DFT results

Calculations on CsCl-type GdCd(110) surface (slab thickness = 5.3 Å) with r2SCAN meta-GGA yield a largest spin moment on one atom of 7.403 μB.
When GeO2 (P41212) is measured, a = 4.99, c = 7.06 Å (α-cristobalite type). Calculations on cristobalite-type GeO₂ (P4₁2₁2, tetragonal) with DFT (PBE) yield a lattice constant a of 5.080 Å and a lattice constant c of 7.314 Å.
With PBE0@PBE, we obtain for Cs₂PdPt₂S₄ (C2/m, monoclinic) a computed band gap of 3.0 eV.
With DFT (PBE), we obtain for a Cd dopant on an Al site (site 1 of 2) in Ga₂AlSb₃ (P3m1, trigonal) (1 out of 6) a lattice constant a of 4.386 Å, a lattice constant c of 21.80 Å, a mean distance from the doped site to its 4 nearest neighbours of 2.802 Å and a change in volume per atom of 0.704 %.
Calculations on TiMoAl₄(001) surface (C2/m, monoclinic) (slab thickness = 18.1 Å) with DFT (PBEsol) yield a surface energy of 1.9 J/m².
Calculations on Si₂C(010) surface (C222₁, orthorhombic) (slab thickness = 7.3 Å) with DFT (PBE) yield a mean distance to the nearest neighbour of 1.861 Å, a distance between the film's outermost nuclei of 6.142 Å and a shortest distance between two atoms of 1.809 Å.
Calculations on a sheet of NbWS3Se (Cm) (2 layers) with PBE+D3(BJ) yield a mean distance to the nearest neighbour of 2.439 Å, a height between the outermost atoms of 9.298 Å and a mean spacing of the layers of 6.006 Å.
Calculations on Hf₂CN (P4/mmm, tetragonal) with DFT (PBE) yield a density of states within about 0.4 eV of the Fermi level of 0.226 states/eV per atom, a shear modulus (Hill average) of 188.8 GPa, a Young's modulus (Hill average) of 452.8 GPa, an energy of mixing from HfN and HfC in the Fm-3m structure of -66.97 meV/atom, a Poisson's ratio (Hill average) of 0.199 and a longitudinal speed of sound in a polycrystal of 6.201 km/s.
With DFT (PBE), we obtain for a two-dimensional structure of ZrSnS₄ (remark: doubtful: it includes the strain energy of another functional's geometry) an energy of formation of -0.9 eV per atom.
With Stillinger-Weber (force field), we obtain for CdHg₅Zn₂S₄Se₄ (Amm2, orthorhombic) a bulk modulus of 64 GPa.
Calculations on Ge₃Sb₂Se₃Te₃ (Cm, monoclinic) with SCAN yield a hole mass (harmonic mean over directions) of 0.211 m_e.
With MACE-MPA-0+D3(BJ) (machine-learned potential), we obtain for Bi substituting for As in Al2PAs (R3m) (1 in 13) a substitution energy of 1.8 eV.
Calculations on a sheet of SnSSe (P63mc) (4 layers) with DFT-LDA (remark: doubtful) yield an electron affinity of 6.0 eV.
Calculations on a (110)-oriented slab of HgTe (roughly 7 angstroms thick) with DFT-LDA yield a computed smallest direct gap of 0.679 eV.
Measurements on the (110) surface of GaAs (F-43m) find an electron affinity of 4.07 eV (single crystal, (110) face, photoelectric threshold minus gap). Calculations on zinc blende GaAs(110) surface (F4̄3m, cubic) (slab thickness = 18.3 Å) with PBE+D3(BJ) yield an electron affinity of 4.2 eV.
With DFT (PBEsol), we obtain for a neutral C antisite on the Ge site in Si₂CGe (R3m, rhombohedral) (28 atoms per supercell, pure elements as reference) (remark: doubtful: it includes the strain energy of another functional's geometry) a defect formation energy of -0.5 eV.